First-principles data

a-InGaZnO$_4$ obtained at a quenching rate of 3 K ps⁻¹, O atom (neighbours Ga at 1.96 Å (which has 5 O), Zn at 2.04 Å (4 O), In at 2.09 Å (5 O), In at 2.47 Å (6 O)), quenched structure 6, no defects, broadening of 1 eV, energy axis shifted so the ZnO peak matches experiment | r²SCAN with a full core hole (remark: such values missed their lab check; a learned potential made the glass) | photon energy at which the O K-edge absorption cross section first reaches 0.25 Mb 531.76 eV | centre of gravity of the oxygen K-edge X-ray absorption spectrum over 528–548 eV 538.50 eV | O K-edge XAS peak position (1st of 2 peaks) 534.1 eV | O K-edge NEXAFS peak energy (2nd peak out of 2) 537.4 eV